ordered Sr0.75Ca0.25ClBr (Cm) by BLYP (remark: doubtful: it includes the strain energy of another functional's geometry) => energy of mixing from SrClBr and CaClBr in the P21/m structure 3.675 meV/atom